DFT results

formula  symmetry  case  method  remark  result
V6CuP  P3  -  vdW-DF2  doubtful: it includes the strain energy of another functional's geometry  formation energy -0.11 eV per atom
molybdenum mononitride  P63/mmc  oxygen replacing nitrogen, O doping level: 25%  DFT-PBEsol  -  density of states within about 0.4 eV of the Fermi level 0.572 states/eV per atom
RhMnSe4  P2/m  sheet, 1 layer  DFT (LDA)  -  computed band gap 0.00 eV
Pt3TeSe5  -  antimony replacing tellurium in a sheet, 1 of 4 replaced  DFT-HSE06  doubtful: it includes the strain energy of another functional's geometry  substitution energy 1.07 eV